Task: estimate the r²SCAN+rVV10 result for KNaIrO4 (C2/c, No. 15).
Answer: volume 14.6 Å³ per atom

Task: estimate the r2SCAN result for LiNiSn (P6_3/mmc, No. 194).
Answer: volume 15.2 Å³ per atom